Computed values

r2SCAN gives an O atom (bonded to 3 In and 1 Zn; 2.51 Å from the defect) at an O vacancy (charge +2; the missing O was bonded to 1 In, 1 Ga and 1 Zn; nearest metals Ga at 1.7 Å, Zn at 2.4 Å, In at 2.9 Å, Zn at 3.1 Å and In at 3.6 Å) in amorphous InGaZnO4 (cooled at 270 K/ps) (remark: such values missed their lab check; a learned potential made the glass; the structure isn't a minimum in HSE06; the sign means little, as η is near 1) a quadrupole coupling C_Q of ¹⁷O of 2.33 MHz and a field-gradient asymmetry η of 0.98. HSE06 on r2SCAN geometries predicts that an O atom (bonded to 3 In and 1 Zn at 2.19 to 2.26 Å) in In-Zn-O in the amorphous phase (In:Zn at. ratio 1:1) (defect-free, quenched sample 2) (remark: such values missed their lab check; a learned potential made the glass) has a quadrupole coupling C_Q of ¹⁷O of -2.78 MHz.